DFT results

Sr₂Zn₂O₂TeSe (space group P3m1, no. 156), at 300 K by DFT (r2SCAN) → phonon thermal conductivity in the a direction inside one 100 nm grain 3.7 W/mK, single-grain lattice thermal conductivity κl (b axis, 100 nm grain) 3.7 W/mK, c-axis κph within one 100 nm crystallite 1.4 W/mK
BaTi₄(PO₄)₆ (space group R3̄, no. 148) by DFT (r2SCAN) (remark: without LO-TO splitting) → highest Γ-point phonon frequency 1218 cm-1
graţianite (Bi₂MnS₄), at 300 K by DFT (r2SCAN) → frequency ω at which the normalized cumulative κL reaches 50% 33 cm-1, frequency ω at which the normalized cumulative κL reaches 90% 138 cm-1
Cu₂CdSiSe₂S₂ (space group C2, no. 5), mobile holes (h⁺) by r²SCAN with spin–orbit coupling (remark: The undoped crystal's own electrons and holes change the coefficient by 10 μV/K or more up to 10¹⁸ per cm³ at 900 K, and the second set's often at heavier doping and lower temperature too. Those values hang on the gap, and on giving electrons and holes the same relaxation time. r2SCAN usually makes a gap too narrow. HSE06 gives these bands a gap of 1.85 eV) → maximum PF/τ at 300 K 24 ×10¹⁰ W/(m K² s), maximum PF/τ at 600 K 60 ×10¹⁰ W/(m K² s), maximum PF/τ at 900 K 79 ×10¹⁰ W/(m K² s)